orthorhombic Mo<sub>8</sub>AlCdGe<sub>2</sub>C<sub>4</sub> [Imm2]
functional: r2SCAN
density: 8.415 g/cm³
mean distance to the nearest neighbour: 2.275 Å
lattice constant a: 3.087 Å
lattice constant b: 26.26 Å
lattice constant c: 5.356 Å
mean distance from Al to its 12 nearest neighbours: 2.989 Å

orthorhombic InGaAlP<sub>3</sub> [Cmc2<sub>1</sub>], (110)-oriented surface, film 7.7 angstroms in thickness
functional: PBEsol+D3(BJ)
ionization energy: 5.5 eV

trigonal HfZrTaS<sub>6</sub> [P312], neutral Ta self-interstitial (Ta<sub>i</sub>), 27-atom host supercell
functional: HSE06+D3(BJ)
density of states within about 0.4 eV of the Fermi level: 0.255 states/eV per atom

rhombohedral In<sub>2</sub>Al<sub>3</sub>P<sub>5</sub> [R3m], (11-20)-oriented surface, film 6.0 angstroms in thickness
functional: HSE06
calculated band gap: 1.2 eV

tetragonal PtAuAl<sub>4</sub> [P4/mmm]
functional: HSE06
density of states within about 0.4 eV of the Fermi level: 0.303 states/eV per atom

monoclinic CoCu<sub>3</sub>Ni [Cm]
functional: HSE06
remark: doubtful: the cell isn't fully relaxed
density of states within about 0.4 eV of the Fermi level: 0.284 states/eV per atom
spin polarisation near the Fermi level: -21.02 %
largest spin moment on one atom: 2.029 μB
energy of mixing from Co4Ni and Cu4Ni in the I4/m structure: 4.642 meV/atom

tetragonal Hf<sub>2</sub>SnSb<sub>3</sub> [P-4m2], neutral vacancy on the Sb sublattice (V<sub>Sb</sub>) (5-fold site), 24-atom supercell, referenced to the pure elements
functional: PBEsol
formation energy: 2.9 eV

Sr3TaTi2O9 [P-3m1], neutral Ta-on-Sr antisite (site 1 of 2), 45-atom cell
functional: HSE06
density of states within about 0.4 eV of the Fermi level: 0.161 states/eV per atom

monoclinic ZnGePAs [Cc]
functional: HSE06
calculated widest gap near the Fermi level: 1.629 eV
calculated gap between filled and empty levels: 1.629 eV

tetragonal YPd<sub>5</sub>Si [P4/mmm], neutral vacancy on the Pd sublattice (V<sub>Pd</sub>) (11-fold site), 28-atom host supercell
functional: r2SCAN
largest shift of a host atom: 0.144 Å

cubic Co<sub>2</sub>GaGe [Fm-3m], (110)-oriented surface, film 4.0 angstroms in thickness
functional: PBEsol
work function: 4.9 eV

tetragonal Ti<sub>8</sub>Ta [I4/mmm], (110)-oriented surface, film 6.1 angstroms in thickness
functional: HSE06
work function: 3.9 eV

tetragonal HfTiTaPd [P4mm], (110)-oriented surface, film 9.1 angstroms in thickness
functional: PBEsol
calculated band gap: 0.0 eV

rhombohedral InS (indium monosulfide) [R-3m], 2D sheet, 1-layer-thick film
functional: HSE06+D3
mean distance to the nearest neighbour: 2.518 Å
height between the outermost atoms: 5.111 Å
lattice constant a: 3.873 Å

orthorhombic Cu<sub>2</sub>SiS<sub>3</sub> [Cmc2<sub>1</sub>], (100)-oriented surface, film 10.8 angstroms in thickness
functional: LDA
ionization energy: 5.4 eV

monoclinic V<sub>2</sub>PtNi<sub>8</sub> [C2/m]
functional: WC
remark: doubtful: it includes the strain energy of another functional's geometry
formation energy: -0.2 eV/atom

trirutile WV<sub>2</sub>O<sub>6</sub>, substitutional Ir on the vanadium site (Ir<sub>V</sub>), site fraction 1/8
functional: HSE06
substitution energy: 5.7 eV

tetragonal RhCo<sub>8</sub> [I4/mmm]
functional: PBEsol+SOC
calculated band gap: 0.0 eV

hexagonal ZrTa<sub>2</sub> [P6<sub>3</sub>/mmc], substitutional Ti on the Ta site (Ti<sub>Ta</sub>) (6-fold site), site fraction 1/24
functional: PET-MAD-S 1.6 (machine-learned potential)
substitution energy: 0.1 eV

tetragonal SrAg<sub>2</sub>GeSi [I4mm]
functional: HSE06
calculated band gap: 0.0 eV

monoclinic SrTiO<sub>3</sub> (strontium titanate) [P2<sub>1</sub>/m], (010)-oriented surface, film 5.8 angstroms in thickness
functional: PET-OMat-S (machine-learned potential)
surface energy: 0.8 J/m2

cubic MgY<sub>2</sub>Ag [Fm-3m], neutral Ag self-interstitial (Ag<sub>i</sub>), 32-atom supercell, referenced to the pure elements
functional: PET-OMat-S (machine-learned potential)
remark: doubtful
formation energy: 0.9 eV

YCuOS [P4/nmm]
functional: r2SCAN
mean electron effective mass: 0.36 m_e

hexagonal Sc<sub>2</sub>N [P6<sub>3</sub>mc]
functional: PET-OMAD-S (machine-learned potential)
formation energy: -1.4 eV/atom